Relaxed structures from a DFT study of these cases:
- N on O's site with added H near the interface of amorphous Al2O3 on bixbyite In2O3(001)
- N on O's site near the interface of amorphous Al2O3 on bixbyite In2O3(001)

They can include metastable forms and reference structures, such as a clean host or a free molecule. Learned potentials proposed many of the starting structures, and made any amorphous part.

A periodic cell (Al44In48NO137, charge +5), relaxed in r2SCAN:
230
Lattice="10.1571 0 0 0 10.1571 0 0 0 26.5713" pbc="T T T"
O 9.734 3.28 0.011
O 2.828 4.437 0.033
O 6.665 4.093 0.101
O 3.916 9.316 0.301
In 2.652 7.743 0.985
In 0.003 5.004 1.091
In 0.218 9.791 1.067
In 7.953 2.69 1.176
In 5.332 5.388 1.217
In 7.603 7.727 1.168
In 5.282 0.452 1.304
In 2.794 2.617 1.266
O 1.242 6.362 2.027
O 9.338 1.232 2.054
O 4.283 3.925 2.24
O 6.336 9.057 2.157
O 4.003 6.728 2.309
O 1.387 3.648 2.431
O 1.724 9.114 2.41
O 8.778 4.139 2.498
O 6.784 6.29 2.51
O 9.101 8.629 2.451
O 3.707 1.222 2.579
O 6.543 1.689 2.585
In 7.86 0.091 3.345
In 2.717 5.181 3.289
In 0.499 7.719 3.639
In 10.036 2.677 3.653
In 5.529 7.704 3.679
In 4.972 2.616 3.789
In 2.677 0.101 4.024
In 7.792 5.211 4.071
O 8.789 1.263 4.836
O 1.387 1.715 4.778
O 6.471 3.652 4.823
O 1.743 6.325 4.81
O 9.121 6.791 4.779
O 4.021 8.681 4.753
O 6.806 9.164 4.849
O 3.669 4.103 4.89
O 9.248 4.009 5.226
O 6.334 6.414 5.24
O 1.259 9.087 5.2
O 4.11 1.304 5.288
In 0.17 0.484 6.197
In 2.704 2.689 6.22
In 7.81 2.681 6.207
In 5.23 4.88 6.229
In 0.174 5.567 6.198
In 2.686 7.749 6.195
In 7.773 7.764 6.199
In 5.247 9.94 6.203
O 6.357 1.349 7.16
O 1.282 4.038 7.194
O 4.108 6.423 7.189
O 9.203 9.109 7.161
O 6.814 4.106 7.538
O 8.754 6.347 7.531
O 3.642 9.193 7.544
O 1.72 1.27 7.566
O 9.13 1.715 7.62
O 1.356 6.809 7.624
O 6.425 8.736 7.621
O 4.032 3.655 7.665
In 7.768 0.158 8.358
In 2.693 5.238 8.403
In 0.5 2.692 8.726
In 5.586 2.687 8.726
In 4.861 7.795 8.719
In 9.972 7.78 8.721
In 7.773 5.235 9.045
In 2.676 0.169 9.088
O 9.119 3.654 9.849
O 6.406 6.813 9.81
O 6.811 1.268 9.925
O 4.02 1.755 9.932
O 1.319 8.77 9.919
O 8.729 9.22 9.913
O 1.716 4.131 9.964
O 3.63 6.386 9.969
O 6.357 4.045 10.288
O 9.188 6.436 10.297
O 4.073 9.162 10.329
O 1.252 1.371 10.374
In 5.225 0.541 11.243
In 7.783 2.712 11.234
In 0.141 4.878 11.23
In 5.23 5.591 11.193
In 7.738 7.787 11.183
In 2.673 2.741 11.291
In 2.675 7.828 11.272
In 0.078 10.005 11.267
O 4.088 4.129 12.211
O 1.248 6.417 12.218
O 6.286 9.121 12.184
O 9.17 1.369 12.4
O 6.813 6.297 12.549
O 6.402 1.828 12.62
O 8.771 4.131 12.614
O 9.038 8.761 12.64
O 3.617 1.402 12.842
O 1.393 3.651 12.817
O 3.994 6.972 12.758
O 1.567 9.171 12.781
In 7.637 0.153 13.384
In 2.672 5.364 13.443
In 0.321 7.623 13.698
In 5.68 7.647 13.736
In 4.928 2.896 13.754
In 9.95 2.781 13.865
In 2.402 0.347 14.095
In 7.891 5.293 14.125
O 8.838 7.008 14.829
O 3.889 4.499 14.889
O 6.787 9.038 14.871
O 6.63 3.714 15.025
O 1.711 6.666 15.015
O 0.886 1.308 15.177
O 8.48 1.27 15.179
O 5.647 1.423 15.194
O 9.283 4.116 15.376
O 6.198 6.325 15.35
N 3.635 9.264 15.48
Al 7.112 2.173 15.777
Al 7.879 8.084 15.855
Al 9.737 0.551 16.228
O 3.447 8.283 16.181
Al 4.744 0.459 16.263
O 1.568 3.883 16.348
Al 5.998 4.849 16.259
O 3.228 1.298 16.386
Al 3.177 4.642 16.471
O 9.25 9.07 16.619
Al 1.76 7.112 16.736
Al 10.14 4.755 16.761
Al 1.772 2.143 16.87
O 4.71 3.964 17.184
O 0.133 6.469 17.25
O 7.46 4.91 17.379
O 7.195 7.759 17.433
O 7.275 2.12 17.54
O 0.415 1.244 17.639
O 2.974 6.038 17.554
O 5.639 9.999 17.566
O 1.428 8.546 17.789
Al 9.816 8.12 18.233
O 9.753 3.967 18.386
Al 7.515 6.343 18.4
O 2.379 2.918 18.502
Al 7.971 3.505 18.456
Al 5.859 8.407 18.533
Al 4.142 3.206 18.676
Al 6.499 0.888 18.764
O 4.124 8.169 18.872
O 5.98 6.548 19.211
Al 2.515 8.776 19.178
Al 3.694 6.411 19.329
Al 0.635 0.752 19.363
O 4.939 1.785 19.373
O 8.818 6.961 19.44
Al 1.042 3.636 19.523
O 9.66 9.524 19.512
O 6.757 9.457 19.637
O 2.347 0.285 19.697
O 6.852 3.956 19.715
O 4.179 4.615 19.703
O 7.687 1.509 20.018
O 2.079 7.271 20
O 0.245 2.228 20.268
O 1.805 4.768 20.642
Al 5.874 5.345 20.605
Al 8.197 9.88 20.662
Al 3.909 1.004 20.782
Al 6.49 2.62 20.955
O 4.338 6.424 21.142
Al 8.478 6.835 21.243
Al 1.474 6.374 21.402
O 3.046 2.437 21.489
Al 3.596 4.218 21.477
O 5.531 1.251 21.722
Al 9.281 2.332 21.702
O 7.189 5.783 21.727
O 3.679 9.527 21.73
O 5.4 3.977 21.782
O 7.89 8.435 21.79
O 9.153 0.57 22.015
O 9.954 6.168 21.972
O 7.752 3.039 22.124
Al 3.962 7.777 22.184
O 0.199 3.42 22.629
O 2.303 7.335 22.684
Al 1.882 2.8 22.934
O 1.458 0.955 22.988
Al 6.799 4.271 23.13
O 2.844 4.446 23.057
Al 2.903 10.149 23.189
Al 6.975 8.373 23.334
Al 10.12 0.071 23.414
Al 9.865 4.99 23.398
Al 5.692 1.202 23.465
O 5.226 7.879 23.459
O 0.069 8.558 23.939
O 6.906 10.08 23.982
O 4.082 0.894 24.118
O 8.318 4.727 24.146
O 6.095 2.757 24.154
O 5.924 5.385 24.265
O 0.868 5.801 24.509
O 7.877 7.38 24.453
Al 1.714 7.623 24.461
O 2.546 9.227 24.592
O 1.719 3.069 24.711
O 9.484 1.075 24.799
Al 2.461 4.845 24.79
Al 4.936 6.706 24.852
O 3.188 6.635 25.14
Al 7.404 5.758 25.328
Al 7.904 0.418 25.384
Al 9.393 7.803 25.396
Al 0.515 2.191 25.61
Al 3.254 0.344 25.735
Al 5.552 2.937 25.811
O 4.146 4.402 25.841
O 6.018 6.819 26.321
O 0.896 8.003 26.266
O 8.578 9.201 26.32
O 6.865 1.39 26.396
O 1.628 1.064 26.536
O 4.28 1.81 26.491
O 8.779 6.35 26.532

A periodic cell (Al44In48NO137, charge +5), relaxed in r2SCAN:
230
Lattice="10.1571 0 0 0 10.1571 0 0 0 26.5713" pbc="T T T"
O 9.737 3.284 0.009
O 2.831 4.436 0.03
O 6.665 4.098 0.097
O 3.918 9.318 0.299
In 2.653 7.748 0.988
In 0.007 5.008 1.09
In 0.22 9.794 1.067
In 7.956 2.695 1.176
In 5.336 5.393 1.22
In 7.606 7.731 1.169
In 5.285 0.455 1.303
In 2.798 2.62 1.266
O 1.245 6.367 2.028
O 9.342 1.238 2.054
O 4.287 3.929 2.237
O 6.34 9.062 2.157
O 4.007 6.733 2.312
O 1.391 3.653 2.43
O 1.728 9.121 2.41
O 8.782 4.145 2.497
O 6.788 6.295 2.51
O 9.105 8.634 2.45
O 3.712 1.227 2.579
O 6.547 1.694 2.584
In 7.865 0.099 3.347
In 2.72 5.187 3.292
In 0.504 7.727 3.641
In 10.041 2.685 3.656
In 5.535 7.712 3.684
In 4.978 2.624 3.79
In 2.683 0.11 4.027
In 7.8 5.221 4.073
O 8.796 1.273 4.838
O 1.394 1.726 4.782
O 6.478 3.661 4.822
O 1.748 6.335 4.812
O 9.127 6.803 4.781
O 4.028 8.693 4.754
O 3.676 4.11 4.889
O 6.813 9.174 4.85
O 9.256 4.021 5.227
O 6.346 6.424 5.24
O 1.265 9.099 5.2
O 4.116 1.313 5.289
In 0.178 0.497 6.202
In 2.712 2.699 6.224
In 7.817 2.693 6.21
In 5.238 4.889 6.227
In 0.179 5.582 6.204
In 2.693 7.762 6.195
In 7.783 7.777 6.205
In 5.255 9.952 6.207
O 6.366 1.361 7.163
O 1.291 4.054 7.195
O 4.116 6.436 7.175
O 9.215 9.121 7.168
O 6.823 4.12 7.539
O 8.764 6.362 7.536
O 3.649 9.204 7.549
O 1.729 1.281 7.576
O 9.139 1.729 7.621
O 1.363 6.833 7.631
O 6.435 8.75 7.622
O 4.04 3.666 7.664
In 7.779 0.171 8.365
In 2.703 5.253 8.399
In 0.507 2.71 8.729
In 5.596 2.704 8.729
In 4.872 7.801 8.717
In 9.985 7.798 8.735
In 7.779 5.254 9.049
In 2.695 0.18 9.098
O 6.423 6.832 9.811
O 6.823 1.288 9.927
O 4.036 1.762 9.932
O 9.129 3.673 9.852
O 3.64 6.401 9.943
O 8.751 9.242 9.919
O 1.72 4.151 9.966
O 1.336 8.78 9.977
O 6.362 4.067 10.29
O 9.203 6.454 10.299
O 4.091 9.172 10.338
O 1.269 1.383 10.377
In 5.246 0.55 11.249
In 7.785 2.734 11.234
In 0.148 4.902 11.238
In 5.238 5.619 11.203
In 7.758 7.802 11.196
In 2.686 2.759 11.282
In 2.709 7.83 11.292
In 0.104 10.029 11.281
O 4.105 4.118 12.196
O 6.325 9.144 12.181
O 1.249 6.446 12.253
O 9.188 1.396 12.394
O 6.422 1.833 12.634
O 8.756 4.162 12.605
O 6.822 6.348 12.558
O 9.113 8.784 12.631
O 4.021 6.897 12.683
O 3.632 1.421 12.833
O 1.39 3.663 12.811
O 1.68 9.2 12.961
In 7.683 0.161 13.372
In 2.687 5.363 13.424
In 4.946 2.909 13.743
In 0.362 7.661 13.745
In 5.649 7.701 13.756
In 9.919 2.822 13.86
In 7.877 5.326 14.125
In 2.42 0.503 14.175
O 8.884 7.016 14.837
O 3.855 4.474 14.878
O 6.902 9.068 14.873
O 6.621 3.673 15.035
O 1.744 6.712 15.08
O 8.429 1.282 15.192
O 0.801 1.37 15.174
O 5.528 1.403 15.229
N 4.275 8.77 15.194
O 6.237 6.285 15.333
O 9.283 4.162 15.354
Al 7.018 2.109 15.785
O 3.681 7.94 15.881
Al 7.93 8.086 15.861
Al 4.644 0.293 16.187
Al 9.685 0.576 16.239
O 3.07 1.065 16.238
Al 6.027 4.827 16.264
O 1.558 3.866 16.351
Al 3.164 4.642 16.463
O 9.264 9.081 16.652
Al 1.749 2.112 16.844
Al 10.115 4.734 16.77
Al 1.713 7.066 16.81
O 4.704 3.961 17.172
O 0.089 6.445 17.28
O 7.477 4.881 17.392
O 7.205 7.74 17.42
O 7.235 2.09 17.541
O 0.4 1.235 17.647
O 2.922 5.989 17.602
O 5.556 9.962 17.552
O 1.426 8.527 17.796
Al 9.806 8.137 18.257
O 9.747 3.927 18.386
Al 7.548 6.33 18.394
O 2.399 2.869 18.47
Al 7.96 3.46 18.465
Al 5.858 8.366 18.526
Al 6.455 0.864 18.738
Al 4.154 3.203 18.67
O 4.114 8.107 18.826
O 6.026 6.543 19.224
Al 2.529 8.764 19.164
Al 3.639 6.376 19.347
Al 0.64 0.74 19.365
O 4.922 1.768 19.364
Al 1.055 3.611 19.503
O 8.828 6.968 19.453
O 9.657 9.525 19.525
O 6.747 9.446 19.609
O 2.356 0.271 19.686
O 6.838 3.937 19.713
O 4.181 4.602 19.702
O 7.669 1.497 19.997
O 2.07 7.279 20.014
O 0.259 2.215 20.273
O 1.807 4.768 20.61
Al 5.88 5.339 20.599
Al 8.18 9.883 20.652
Al 3.904 0.997 20.778
Al 6.492 2.607 20.952
O 4.332 6.415 21.134
Al 8.472 6.835 21.249
Al 1.466 6.363 21.407
O 3.043 2.432 21.483
Al 3.605 4.208 21.477
O 5.529 1.243 21.718
Al 9.289 2.329 21.706
O 7.191 5.77 21.732
O 3.678 9.518 21.726
O 5.402 3.971 21.782
O 7.872 8.436 21.784
O 9.142 0.568 22.012
O 9.949 6.163 21.977
O 7.756 3.032 22.116
Al 3.958 7.767 22.183
O 0.202 3.421 22.628
O 2.3 7.326 22.686
Al 1.881 2.795 22.931
O 1.454 0.949 22.979
O 2.833 4.447 23.044
Al 6.802 4.27 23.124
Al 2.899 10.143 23.185
Al 6.97 8.372 23.336
Al 10.115 0.067 23.409
Al 9.864 4.987 23.403
Al 5.689 1.199 23.462
O 5.223 7.874 23.456
O 0.066 8.556 23.936
O 6.902 10.079 23.984
O 4.077 0.893 24.111
O 6.096 2.754 24.15
O 8.317 4.721 24.148
O 5.924 5.382 24.262
O 7.875 7.377 24.45
O 0.868 5.795 24.511
Al 1.713 7.62 24.464
O 2.545 9.225 24.591
O 1.723 3.063 24.706
O 9.485 1.076 24.794
Al 2.464 4.841 24.787
Al 4.935 6.701 24.851
O 3.188 6.633 25.136
Al 7.402 5.752 25.33
Al 7.904 0.42 25.383
Al 9.39 7.803 25.395
Al 0.516 2.191 25.609
Al 3.254 0.344 25.733
Al 5.553 2.939 25.807
O 4.141 4.394 25.822
O 6.017 6.818 26.32
O 0.896 8.002 26.264
O 8.578 9.203 26.317
O 6.868 1.395 26.396
O 1.629 1.064 26.535
O 4.282 1.81 26.487
O 8.778 6.351 26.53

A periodic cell (Al44HIn48NO137, charge +5, net moment 1 μB), relaxed in r2SCAN:
231
Lattice="10.1571 0 0 0 10.1571 0 0 0 26.5713" pbc="T T T"
O 6.655 4.178 0.029
O 2.099 4.532 0.227
O 3.904 9.395 0.311
In 0.17 4.983 1.044
In 2.64 7.788 1.01
In 7.955 2.757 1.135
In 0.214 9.851 1.062
In 2.753 2.78 1.228
In 5.324 5.457 1.223
In 7.634 7.768 1.19
In 5.275 0.542 1.279
O 9.326 1.282 2.051
O 1.224 6.457 2.123
O 6.333 9.119 2.136
O 4.263 4.014 2.194
O 4.008 6.797 2.333
O 1.721 9.198 2.41
O 3.686 1.331 2.547
O 8.808 4.185 2.462
O 6.781 6.339 2.505
O 9.1 8.695 2.463
O 6.537 1.766 2.562
O 1.406 3.658 2.628
In 7.848 0.158 3.322
In 2.689 5.253 3.312
In 10.019 2.713 3.673
In 0.499 7.784 3.654
In 5.532 7.768 3.671
In 4.96 2.687 3.751
In 2.683 0.175 3.999
In 7.817 5.247 4.037
O 8.779 1.299 4.848
O 1.378 1.735 4.824
O 6.477 3.694 4.809
O 9.126 6.835 4.787
O 4.028 8.748 4.759
O 6.815 9.219 4.846
O 3.691 4.158 4.882
O 1.755 6.379 4.869
O 9.236 4.057 5.244
O 6.35 6.461 5.226
O 1.274 9.135 5.208
O 4.13 1.361 5.274
In 0.18 0.522 6.202
In 2.716 2.733 6.201
In 7.81 2.72 6.202
In 5.248 4.924 6.206
In 0.182 5.612 6.196
In 2.697 7.806 6.198
In 7.784 7.806 6.183
In 5.258 9.99 6.189
O 6.368 1.382 7.185
O 1.296 4.082 7.186
O 4.134 6.469 7.186
O 9.218 9.146 7.179
O 6.819 4.146 7.543
O 8.766 6.396 7.543
O 1.745 1.311 7.586
O 9.135 1.749 7.633
O 6.447 8.772 7.619
O 3.672 9.233 7.564
O 4.044 3.691 7.662
O 1.373 6.859 7.652
In 7.786 0.183 8.365
In 2.715 5.283 8.376
In 0.523 2.732 8.707
In 5.596 2.722 8.719
In 4.898 7.825 8.71
In 9.984 7.821 8.727
In 7.789 5.276 9.037
In 2.718 0.21 9.092
O 9.151 3.702 9.835
O 4.069 1.771 9.949
O 1.748 4.178 9.947
O 6.439 6.868 9.859
O 1.356 8.806 9.943
O 8.736 9.247 9.95
O 6.828 1.271 9.96
O 3.663 6.419 9.956
O 6.382 4.077 10.286
O 9.201 6.478 10.313
O 1.292 1.409 10.383
O 4.139 9.189 10.357
In 7.812 2.733 11.194
In 2.716 2.787 11.249
In 0.182 4.944 11.203
In 5.244 5.622 11.188
In 7.772 7.798 11.247
In 5.267 0.551 11.291
In 2.729 7.855 11.268
In 0.131 10.027 11.258
O 4.134 4.133 12.202
O 1.292 6.481 12.224
O 9.227 1.395 12.37
O 6.292 9.135 12.406
O 8.791 4.14 12.561
O 6.788 6.306 12.609
O 6.473 1.855 12.666
O 4.03 6.95 12.736
O 9.095 8.786 12.654
O 3.685 1.426 12.831
O 1.429 3.718 12.755
O 1.694 9.23 12.835
In 7.746 0.182 13.37
In 2.7 5.386 13.411
In 0.448 7.716 13.749
In 10.013 2.826 13.763
In 4.941 2.896 13.751
In 5.65 7.607 13.852
In 2.538 0.388 14.14
In 7.818 5.169 14.081
O 8.982 6.725 14.646
O 3.844 4.464 14.87
O 0.96 1.446 15.045
O 6.538 3.669 15.064
O 1.793 6.637 15.089
O 7.142 8.864 15.072
O 8.455 1.171 15.187
O 5.67 1.264 15.246
N 4.062 8.953 15.207
O 9.151 3.892 15.368
O 6.168 6.328 15.471
O 9.945 8.975 15.61
Al 7.117 2.128 15.767
Al 8.521 7.92 15.786
H 6.692 9.286 15.823
Al 9.9 0.506 15.955
O 3.575 8.21 16.067
Al 4.67 0.358 16.298
O 3.14 1.128 16.285
O 1.519 3.824 16.297
Al 5.966 4.83 16.321
Al 3.092 4.666 16.429
Al 10.05 4.577 16.696
Al 1.753 2.092 16.804
Al 1.555 7.006 16.803
O 4.626 3.961 17.166
O 0.006 6.255 17.211
O 7.459 4.89 17.388
O 0.403 1.093 17.516
O 7.165 2.062 17.531
O 8.193 7.886 17.51
O 5.642 9.757 17.524
O 2.77 5.948 17.628
O 1.238 8.364 17.953
O 9.68 3.799 18.313
Al 7.722 6.367 18.341
O 2.34 2.819 18.432
Al 7.896 3.435 18.445
Al 4.095 3.152 18.637
Al 9.74 7.94 18.589
Al 6.436 0.81 18.751
Al 5.605 8.332 18.791
O 3.911 8.005 18.942
O 6.163 6.648 19.073
Al 0.556 0.701 19.294
O 4.83 1.655 19.262
Al 2.362 8.684 19.336
Al 0.986 3.579 19.413
Al 3.163 6.159 19.459
O 8.9 6.735 19.64
O 9.55 9.499 19.554
O 2.25 0.236 19.694
O 6.759 3.913 19.674
O 4.182 4.553 19.679
O 6.611 9.423 19.723
O 7.62 1.46 19.981
O 0.214 2.188 20.225
O 1.797 4.87 20.281
O 1.874 7.28 20.264
Al 5.839 5.37 20.509
Al 8.115 9.848 20.723
Al 3.858 0.967 20.769
Al 6.477 2.612 20.948
O 4.286 6.401 21.073
Al 8.503 6.737 21.399
O 3.03 2.443 21.468
Al 3.651 4.16 21.453
O 5.492 1.258 21.683
Al 9.267 2.298 21.687
O 7.119 5.744 21.721
Al 1.555 6.14 21.713
O 3.655 9.511 21.715
O 5.389 3.969 21.773
O 7.868 8.376 21.815
O 9.099 0.551 22.022
O 7.757 3.053 22.054
O 9.968 6.054 22.112
Al 3.946 7.751 22.176
O 0.142 3.381 22.626
O 2.523 4.666 22.717
O 2.355 7.354 22.822
O 1.441 0.945 22.925
Al 1.821 2.816 22.867
Al 6.803 4.27 23.09
Al 2.879 10.13 23.201
Al 10.112 0.059 23.415
Al 5.683 1.191 23.443
Al 6.953 8.358 23.372
Al 9.866 4.923 23.529
O 5.202 7.859 23.456
O 0.044 8.548 23.945
O 6.895 10.076 23.969
O 4.074 0.902 24.087
O 6.152 2.742 24.084
O 8.263 4.709 24.161
O 5.865 5.388 24.228
O 7.849 7.335 24.453
O 1.759 3.1 24.622
O 0.861 5.808 24.575
Al 1.704 7.659 24.551
O 2.496 9.29 24.642
O 9.492 1.09 24.771
Al 4.886 6.717 24.884
Al 2.421 4.854 25.087
O 3.164 6.692 25.311
Al 7.902 0.453 25.377
O 4.232 4.355 25.434
Al 7.383 5.711 25.41
Al 9.363 7.794 25.409
Al 0.525 2.237 25.58
Al 5.51 3.043 25.7
Al 3.235 0.423 25.752
O 5.997 6.829 26.307
O 0.865 8.04 26.294
O 8.556 9.219 26.3
O 6.86 1.427 26.378
O 1.618 1.132 26.52
O 4.26 1.917 26.455
O 9.66 3.284 26.503
O 8.773 6.363 26.548

A periodic cell (Al44HIn48NO137, charge +6), relaxed in r2SCAN:
231
Lattice="10.1571 0 0 0 10.1571 0 0 0 26.5713" pbc="T T T"
O 2.816 4.425 0.039
O 6.649 4.124 0.074
O 3.91 9.317 0.286
In 2.648 7.747 0.986
In -0.001 5.019 1.08
In 0.207 9.79 1.065
In 7.945 2.709 1.167
In 5.321 5.398 1.228
In 7.593 7.734 1.175
In 5.275 0.455 1.295
In 2.791 2.614 1.272
O 9.332 1.242 2.038
O 1.243 6.368 2.02
O 4.287 3.922 2.232
O 6.328 9.066 2.159
O 3.998 6.734 2.318
O 1.385 3.654 2.426
O 9.098 8.634 2.449
O 1.723 9.121 2.405
O 8.778 4.147 2.488
O 6.781 6.293 2.511
O 3.712 1.223 2.576
O 6.544 1.697 2.569
In 7.86 0.102 3.337
In 2.717 5.182 3.287
In 10.041 2.678 3.643
In 0.506 7.725 3.634
In 5.534 7.706 3.684
In 4.983 2.619 3.782
In 2.687 0.101 4.021
In 7.801 5.213 4.067
O 8.8 1.263 4.832
O 1.398 1.716 4.768
O 6.485 3.647 4.822
O 1.754 6.33 4.805
O 9.134 6.791 4.773
O 4.032 8.687 4.756
O 6.819 9.169 4.847
O 3.684 4.107 4.883
O 9.259 4.01 5.218
O 6.352 6.415 5.239
O 1.272 9.087 5.199
O 4.13 1.304 5.283
In 0.187 0.486 6.189
In 2.723 2.688 6.205
In 7.829 2.68 6.204
In 5.25 4.875 6.219
In 0.192 5.565 6.183
In 2.702 7.752 6.189
In 7.794 7.766 6.187
In 5.267 9.942 6.198
O 6.38 1.344 7.176
O 1.304 4.038 7.175
O 4.136 6.426 7.181
O 9.223 9.11 7.162
O 6.836 4.105 7.538
O 8.776 6.349 7.527
O 3.675 9.188 7.547
O 1.748 1.269 7.555
O 9.148 1.71 7.622
O 1.377 6.806 7.616
O 6.454 8.73 7.617
O 4.056 3.648 7.66
In 7.791 0.148 8.358
In 2.722 5.241 8.372
In 0.531 2.694 8.703
In 5.613 2.682 8.721
In 4.902 7.79 8.708
In 9.993 7.779 8.705
In 7.803 5.238 9.035
In 2.725 0.177 9.073
O 9.16 3.662 9.834
O 4.076 1.74 9.936
O 1.755 4.144 9.934
O 6.444 6.832 9.851
O 1.358 8.775 9.88
O 8.737 9.206 9.925
O 6.843 1.238 9.961
O 3.672 6.38 9.954
O 6.397 4.041 10.28
O 9.209 6.442 10.298
O 4.144 9.161 10.341
O 1.302 1.379 10.358
In 7.827 2.704 11.205
In 2.729 2.763 11.239
In 0.191 4.904 11.195
In 5.259 5.582 11.176
In 2.72 7.826 11.233
In 7.776 7.769 11.227
In 0.115 10.002 11.215
In 5.27 0.526 11.286
O 4.143 4.12 12.2
O 1.296 6.446 12.194
O 9.258 1.377 12.383
O 6.291 9.117 12.409
O 8.813 4.113 12.575
O 6.809 6.255 12.595
O 9.063 8.762 12.638
O 6.476 1.841 12.662
O 1.443 3.688 12.749
O 1.623 9.188 12.695
O 3.691 1.412 12.814
O 4.022 6.987 12.763
In 7.754 0.185 13.375
In 2.708 5.373 13.399
In 0.426 7.684 13.702
In 10.033 2.827 13.803
In 4.946 2.886 13.766
In 5.701 7.564 13.815
In 2.433 0.352 13.994
In 7.865 5.159 14.09
O 8.956 6.76 14.665
O 3.864 4.473 14.863
O 1.786 6.62 15.036
O 1.055 1.482 15.095
O 6.565 3.716 15.07
O 7.109 8.912 15.066
O 8.513 1.235 15.174
O 5.717 1.309 15.244
O 9.208 3.954 15.411
O 6.123 6.393 15.496
O 9.948 9.03 15.563
N 3.543 9.394 15.558
Al 7.168 2.181 15.774
Al 8.515 7.992 15.772
H 6.654 9.338 15.815
Al 9.95 0.554 15.969
O 1.546 3.917 16.35
Al 5.969 4.877 16.322
O 3.228 8.441 16.251
Al 4.706 0.531 16.385
Al 3.119 4.752 16.417
O 3.284 1.429 16.589
Al 10.097 4.687 16.745
Al 1.639 7.159 16.727
Al 1.761 2.205 16.894
O 4.634 4.048 17.189
O 0.095 6.382 17.241
O 7.47 4.957 17.384
O 0.396 1.176 17.537
O 7.206 2.129 17.543
O 8.195 7.932 17.493
O 5.702 9.834 17.523
O 2.854 6.087 17.583
O 1.238 8.513 17.891
Al 7.682 6.437 18.333
O 9.698 3.93 18.382
O 2.291 2.944 18.541
Al 7.915 3.522 18.457
Al 9.777 7.939 18.539
Al 4.064 3.21 18.635
Al 6.466 0.885 18.769
Al 5.638 8.426 18.77
O 6.114 6.711 19.041
O 3.936 8.143 18.953
Al 0.529 0.755 19.307
O 4.85 1.736 19.286
Al 2.35 8.788 19.262
Al 3.365 6.351 19.372
Al 0.966 3.643 19.543
O 8.873 6.78 19.627
O 9.563 9.516 19.562
O 2.236 0.309 19.701
O 6.754 3.969 19.678
O 4.129 4.638 19.675
O 6.63 9.485 19.73
O 7.626 1.516 20.016
O 1.848 7.293 20.072
O 0.16 2.221 20.252
Al 5.804 5.386 20.519
O 1.777 4.821 20.6
Al 8.123 9.888 20.724
Al 3.836 1.012 20.761
Al 6.44 2.655 20.952
O 4.308 6.508 21.032
Al 8.424 6.787 21.372
O 2.98 2.444 21.466
Al 3.554 4.189 21.469
Al 1.39 6.348 21.514
O 5.463 1.286 21.694
Al 9.228 2.336 21.715
O 5.336 4.003 21.749
O 7.07 5.785 21.722
O 3.619 9.529 21.705
O 7.838 8.422 21.817
O 9.076 0.583 22.051
O 7.707 3.081 22.098
O 9.894 6.128 22.098
Al 3.93 7.784 22.179
O 0.161 3.408 22.634
O 2.292 7.318 22.718
Al 1.838 2.787 22.936
O 1.414 0.947 22.968
O 2.774 4.468 23.026
Al 6.733 4.308 23.113
Al 2.858 10.144 23.185
Al 10.084 0.069 23.425
Al 5.642 1.222 23.445
Al 6.922 8.388 23.366
Al 9.831 4.94 23.49
O 5.177 7.891 23.459
O 0.036 8.551 23.936
O 6.859 10.102 23.979
O 4.036 0.903 24.094
O 6.043 2.778 24.125
O 8.252 4.715 24.159
O 5.868 5.404 24.262
O 7.832 7.374 24.453
Al 1.684 7.629 24.505
O 0.847 5.774 24.561
O 2.511 9.236 24.596
O 1.701 3.061 24.703
O 9.464 1.079 24.807
Al 2.448 4.837 24.801
Al 4.897 6.724 24.869
O 3.155 6.646 25.175
Al 7.875 0.434 25.382
Al 7.349 5.739 25.355
Al 9.347 7.806 25.397
Al 0.502 2.188 25.624
Al 3.237 0.352 25.733
Al 5.536 2.944 25.799
O 4.109 4.386 25.801
O 5.985 6.827 26.329
O 0.861 8.011 26.268
O 8.538 9.21 26.312
O 6.845 1.429 26.378
O 1.616 1.065 26.539
O 4.267 1.809 26.479
O 8.749 6.355 26.529
O 9.72 3.3 26.564
